When intermetallic La2AgHg (Fm-3m) is calculated with optB86b-vdW (remark: doubtful), the density of electronic states g(E) within roughly 0.2 eV on either side of the Fermi level is 1.172 states/eV per atom.

We ran HSE06 on intermetallic IrTi4Al5 (P4/mmm) and found that its density of electronic states g(E) within roughly 0.2 eV on either side of the Fermi level is 0.542 states/eV per atom, its G_Hill is 86.59 GPa, its E_VRH is 214.1 GPa, its elastic stiffness c11 is 262.8 GPa, its elastic stiffness c12 is 66.00 GPa and its elastic stiffness c13 is 95.58 GPa.

When LiGaSnSe4 (Aem2) is calculated with PET-OMAD-S (machine-learned potential), the B_0 is 23 GPa.

When the cesium copper phosphide CsCu2P (I41/amd) (under an applied pressure of 2 GPa) is calculated with HSE06 (remark: doubtful), the hole conductivity effective mass (directional harmonic mean) is 0.823 m_e.

When the thallium sodium chloride TlNa4Cl5 (Immm) is calculated with PBEsol (remark: without LO-TO splitting), the top zone-centre optical mode is 221 cm⁻¹.

When C6H10Cl4N4Pt (P-1) (under an applied pressure of 1 GPa) is calculated with MS0 (remark: doubtful), the hole conductivity effective mass (directional harmonic mean) is 4.671 m_e.

We ran r2SCAN on Ta3WFe2 (P4/mmm) and found that its calculated band-gap energy is 0.00 eV.

When the barium mercury copper phosphide BaHgCu2P2 (P-3m1) is calculated with SevenNet-0 (machine-learned potential) (remark: doubtful: it relaxed to a cell whose proportions differ from the given one's by over 8%), the elastic stiffness c11 is 105.6 GPa, the elastic stiffness c12 is 63.64 GPa, the elastic stiffness c13 is 42.71 GPa, the elastic stiffness c33 is 60.20 GPa and the elastic stiffness c44 is -75.74 GPa.

When Hf3Zr5Zn2 (Amm2) (on the lattice of Hf3Ti5Zn2) is calculated with PBEsol, the avg. NN distance r_NN is 2.828 Å and the average Zr-site bond length (12 nearest neighbors) is 2.947 Å.

When Ni6Pd2Sn3Sb (Pmm2) (-0.5% uniaxial strain along [001]) is calculated with HSE06, the density of electronic states g(E) within roughly 0.4 eV on either side of the Fermi level is 0.430 states/eV per atom, the strain-induced change in total energy is 0.110 meV per atom and the stress along the uniaxial loading direction (positive for tension) is -0.608 GPa.

We ran HSE06 on the sodium niobium oxide Na3NbO8 (I-42m) (remark: doubtful) and found that its hole conductivity effective mass (directional harmonic mean) is 6.128 m_e.

We ran PBEsol on intermetallic FeCu7 (Fm-3m) (remark: not the ground state; without LO-TO splitting) and found that its top zone-centre optical mode is 275 cm⁻¹.